Task: estimate the r2SCAN+D3(BJ) result for MoW2NbS8 (Pmm2) (biaxial ε_∥ = +3%, (010) plane).
Answer: density of electronic states g(E) within roughly 0.4 eV on either side of the Fermi level 0.210 states/eV per atom, energy relative to the unstrained structure 27.09 meV per atom and average in-plane normal stress (+ tensile, − compressive) 7.823 GPa

Task: estimate the PBE result for TiCrC2 (R-3m) (+1.5% biaxial strain in the (0001) plane).
Answer: density of electronic states g(E) within roughly 0.2 eV on either side of the Fermi level 0.548 states/eV per atom and average band velocity magnitude at E_F 2.681 10⁵ m/s

Task: estimate the PET-OMat-S (machine-learned potential) result for AlIn6N5As2 (R3m) (remark: without LO-TO splitting).
Answer: highest phonon wavenumber at q = 0 (without LO–TO splitting) 530 cm-1

Task: estimate the PBE result for HgCdSe2 (P3m1) (+2.4% [1-100] uniaxial strain).
Answer: energy relative to the unstrained structure 1.942 meV per atom and σ (uniaxial, tension positive) 0.946 GPa

Q: What does PBE give for Pb3Si3N8 (Pm)?
A: The V/N is 14.5 A^3/atom.

Q: What does r2SCAN give for CuAlTi2O6 (R3) (-3% uniaxial strain along [1-100])?
A: The V/N is 9.7 A^3/atom.

Q: What does GFN1-xTB (tight binding) give for Sn3Si2Ge5 (R3m)?
A: The minimum optical phonon frequency ω_min at the Γ point (imaginary modes negative) is 26.12 cm-1.

Task: estimate the MACE-MPA-0 (machine-learned potential) result for HfTe2 (hafnium(IV) telluride) (P-3m1) (remark: doubtful: it includes the strain energy of another functional's geometry).
Answer: ΔE_f -0.83 eV per atom

Task: estimate the PBE result for Zr4WC5 (R-3m).
Answer: density of electronic states g(E) within roughly 0.2 eV on either side of the Fermi level 0.236 states/eV per atom

Q: What does PBE+U give for V3YSr2O9 (P1)?
A: The largest on-site spin moment is 1.800 Bohr magnetons.

Task: estimate the PBEsol result for Co3Pd3GeSi2 (P-6).
Answer: crystal density 9.197 g/cm3, mean nearest-neighbor separation 2.353 angstrom, unit-cell parameter a 6.027 angstrom, cell parameter along the c axis 3.586 angstrom and ⟨d⟩ from the Co site to its 4 NNs 2.322 angstrom

Task: estimate the MS2 result for B1 hafnium(IV) carbide.
Answer: bulk modulus B_0 257 GPa
As measured, it has a bulk modulus of 243 GPa (rock salt, single crystal, from measured single-crystal elastic constants).

Q: What does r2SCAN give for BaSrBi (Imm2) (-3.6% biaxial strain in the (100) plane) (remark: doubtful: so small a gap may close between the k-points)?
A: The computed band-gap energy is 0.05 eV.

Task: estimate the PET-OMat-S (machine-learned potential) result for V2Nb3N5 (I4/mmm) (biaxial ε_∥ = -1%, (001) plane).
Answer: V/N 10.1 A^3/atom

Task: estimate the HSE06@PBE result for Cs2Ba2Cl3Br3 (P-4m2) (on the lattice of Cs2Pb2Cl3Br3).
Answer: computed band-gap energy 5.32 eV

Task: estimate the MEAM (force field) result for Ni2FeMn (I-4m2) (+0.75% [100] uniaxial strain) (remark: not the ground state).
Answer: energy relative to the unstrained structure 0.211 meV per atom and σ (uniaxial, tension positive) 0.775 GPa

Task: estimate the CHGNet 0.3.0 (machine-learned potential) result for ZnMg3O4 (Pm-3m).
Answer: bulk modulus B_0 133 GPa

Task: estimate the vdW-DF-cx result for FeSi-type ruthenium monosilicide (+3% [111] uniaxial strain).
Answer: V/N 13.4 A^3/atom

Task: estimate the PBE result for CuSnO2 (P4/nmm).
Answer: density of electronic states g(E) within roughly 0.2 eV on either side of the Fermi level 0.381 states/eV per atom

Q: What does optB88-vdW give for V4HfC3 (P63/mmc) (+1% [0001] uniaxial strain)?
A: The density of electronic states g(E) within roughly 0.4 eV on either side of the Fermi level is 0.710 states/eV per atom.

Q: What does PBEsol give for Ru3NbTaTi (Pmm2) (biaxial ε_∥ = -1.5%, (001) plane) (remark: doubtful)?
A: The energy relative to the unstrained structure is 6.421 meV per atom.

Task: estimate the r2SCAN+rVV10 result for ZnMg6O7 (R-3m) (remark: doubtful: it includes the strain energy of another functional's geometry).
Answer: ΔE_f -2.82 eV per atom

Q: What does PBE+D3(BJ) give for TaBiSe4 (P-6m2) (biaxial ε_∥ = +0.75%, (0001) plane)?
A: The computed band-gap energy is 0.00 eV.

Q: What does r2SCAN give for ThO2 (Pnma)?
A: The crystal density is 10.64 g/cm3, the mean nearest-neighbor separation is 2.335 angstrom, the unit-cell parameter a is 6.156 angstrom, the cell parameter along the b axis is 3.765 angstrom, the cell parameter along the c axis is 7.109 angstrom and the shortest Th–X distance (X any atom) is 2.321 angstrom.
In experiments on ThO2 (face-centred cubic, Fm-3m), the density is 10 g/cm³.

Q: What does r2SCAN give for ReV3 (P4/mmm)?
A: The crystal density is 10.42 g/cm3, the mean nearest-neighbor separation is 2.599 angstrom, the unit-cell parameter a is 4.240 angstrom, the cell parameter along the c axis is 3.006 angstrom and the ⟨d⟩ from the V site to its 8 NNs is 2.599 angstrom.

Task: estimate the mBJ result for Zn2Hg2CdS5 (Imm2) (biaxial ε_∥ = -0.75%, (010) plane).
Answer: hole effective mass m_h* harmonically averaged over directions 0.567 m_e

Q: What does PBE+D3(BJ) give for Ga2TeSe (R3m)?
A: The elastic stiffness coefficient c33 is 34.00 GPa, the elastic stiffness coefficient c44 is 10.07 GPa and the VRH Poisson's ratio is 0.247.

Task: estimate the HSE06@PBE result for 3R-moly disulfide (biaxial ε_∥ = +1.5%, (0001) plane).
Answer: computed band-gap energy 1.15 eV

Q: What does r2SCAN give for Al2Ga2N2AsP (P2) (biaxial ε_∥ = +1%, (001) plane)?
A: The V/N is 15.8 A^3/atom.

Task: estimate the r2SCAN+rVV10 result for CrPF (P-6m2) (lattice fixed to that of WPF).
Answer: magnetic moment 0.80 μB/atom

Q: What does MACE-MPA-0 (machine-learned potential) give for GaIn2P3 (P3m1) (ε_biax = +2% in the (0001) plane, all other strains zero)?
A: The energy relative to the unstrained structure is 9.571 meV per atom and the average in-plane normal stress (+ tensile, − compressive) is 2.957 GPa.

Q: What does HSE06@PBE give for Ge2CO6 (C2) (ε_biax = +1.6% in the (001) plane, all other strains zero)?
A: The computed band-gap energy is 5.57 eV.